Computed values

formula & symmetry & functional & result \\
\hline
PbNp(PO4)2 & #148 & DFT-r2SCAN & first-neighbor distance r(P–O) 1.51 angstrom; first-neighbor distance r(Np–O) 2.26 angstrom; first-neighbor distance r(Pb–O) 2.88 angstrom \\
ZrNi2B2 & #36 & DFT-r2SCAN & B–B nearest-neighbor distance 1.78 angstrom; first-neighbor distance r(Ni–B) 2.06 angstrom; first-neighbor distance r(Zr–B) 2.57 angstrom \\
CeBC & P212121 & DFT-r2SCAN & first-neighbor distance r(B–C) 1.47 angstrom; first-neighbor distance r(Ce–C) 2.48 angstrom \\
MgHfRh2 & #123 & DFT-r2SCAN & first-neighbor distance r(Hf–Rh) 2.74 angstrom; first-neighbor distance r(Mg–Rh) 2.76 angstrom \\
Ba8In2Sn & #12 & DFT-r2SCAN & first-neighbor distance r(Ba–In) 3.53 angstrom; first-neighbor distance r(Ba–Sn) 3.60 angstrom \\
BaCa2MnCl8 & #10 & r²SCAN+U+rVV10 & first-neighbor distance r(Mn–Cl) 2.53 angstrom; first-neighbor distance r(Ca–Cl) 2.72 angstrom; first-neighbor distance r(Ba–Cl) 3.00 angstrom \\
Zr2CuGa2 & #127 & DFT-r2SCAN & first-neighbor distance r(Cu–Ga) 2.50 angstrom; first-neighbor distance r(Zr–Ga) 2.75 angstrom \\
BSe2 & P21/c & r²SCAN+rVV10 & first-neighbor distance r(B–Se) 1.92 angstrom \\
Mo2MnB2 & P4/mbm & DFT-r2SCAN & B–B nearest-neighbor distance 1.84 angstrom; first-neighbor distance r(Mo–B) 2.34 angstrom; first-neighbor distance r(Mn–B) 2.35 angstrom \\
KScVCl6 & #163 & r²SCAN+U+rVV10 & first-neighbor distance r(Sc–Cl) 2.49 angstrom; first-neighbor distance r(V–Cl) 2.49 angstrom; first-neighbor distance r(K–Cl) 3.07 angstrom \\
parahilgardite (Ca2B5O9Cl·H2O) & - & DFT-r2SCAN & first-neighbor distance r(H–O) 0.96 angstrom; first-neighbor distance r(B–O) 1.35 angstrom; first-neighbor distance r(H–Cl) 2.25 angstrom; first-neighbor distance r(Ca–O) 2.36 angstrom \\
Zr3InB & #221 & DFT-r2SCAN & first-neighbor distance r(Zr–B) 2.33 angstrom; first-neighbor distance r(Zr–In) 3.29 angstrom \\